## monoclinic HfO2 [P21/c], F on O's site next to Nb on Hf's site, charge +1, spin 1/2, on the O site with 3 Hf at a mean 2.08 Å, about C1 symmetry, nucleus: Hf with 7 O at 2.04 to 2.25 Å, 3.37 Å from the atom with the most spin
hybrid DFT (HSE06) results
Voronoi spin population of the atom: 0.002 electrons
integrated d spin density inside the atomic PAW sphere: 0.001 electrons

## ordered Hf0.5Zr0.5O2 [Pc], vacancy–W defect pair (V(O)–W(Hf)), polar orthorhombic phase, Hf and Zr in alternate (001) planes, charge 0, spin 1, on the O site with 2 Hf and 2 Zr at a mean 2.19 Å, about C1 symmetry, nucleus: Zr with 6 O at 2.07 to 2.21 Å, 3.33 Å from the atom with the most spin
DD-PBE0 on HSE06 geometries results
Voronoi spin population of the atom: -0.024 electrons

## hafnium orthosilicate [I41/amd], N–Al defect pair (N(O)–Al(Si)), charge +1, spin 1/2, about C1 symmetry, nucleus: Hf with 7 O at 2.01 to 2.43 Å and 1 N at 2.15 Å, 2.15 Å from the atom with the most spin
hybrid DFT (HSE06) results
remark: this charge is never the stable one
Voronoi spin population of the atom: -0.007 electrons
integrated d spin density inside the atomic PAW sphere: -0.009 electrons

## wurtzite AlN [P63mc], Hg on Al's site, charge +1, spin 1, about Cs symmetry, nucleus: Hg with 4 N at 2.11 to 2.26 Å, part of the defect, 2.26 Å from the atom with the most spin
PBEsol on HSE06 geometries results
Voronoi spin population of the atom: 0.199 electrons

## 4H-carborundum, vacancy–S defect pair (V(Si)–S(C)), 4H polytype, charge +1, spin 3/2, on the hexagonal site of Si and the quasi-cubic site of C, about Cs symmetry, nucleus: C with 4 Si at 1.88 to 1.89 Å, 2.91 Å from the atom with the most spin, mean of 2 alike
r2SCAN on HSE06 geometries results
remark: a state with opposed spins is lower; the ground state is unsure
Voronoi spin population of the atom: 0.050 electrons

## cubic Y2O3 [Ia-3], interstitial O next to interstitial O, charge -1, spin 1/2, about C1 symmetry, nucleus: Y with 7 O at 2.26 to 2.36 Å, 2.26 Å from the atom with the most spin
r2SCAN on HSE06 geometries results
remark: this charge is never the stable one
Voronoi spin population of the atom: -0.007 electrons

## diamond-cubic Ge [Fd-3m], Mg on Ge's site, at the measured lattice, charge -1, spin 1/2, about Cs symmetry, nucleus: Ge with 4 Ge at 2.42 to 2.46 Å, 2.42 Å from the atom with the most spin, mean of 2 alike
PBEsol on HSE06 geometries results
remark: not fully relaxed; probably depends on the cell's size; sensitive to the k-mesh
Voronoi spin population of the atom: 0.020 electrons

## zinc blende Si0.5Ge0.5 [F-43m], Ni-on-Si substitution (Ni(Si)), an ordered alloy, charge +1, spin 1/2, about C3v symmetry, nucleus: Ni with 4 Ge at 2.31 to 2.35 Å, part of the defect and with the most spin
r2SCAN on HSE06 geometries results
remark: sensitive to the k-mesh
Voronoi spin population of the atom: 0.466 electrons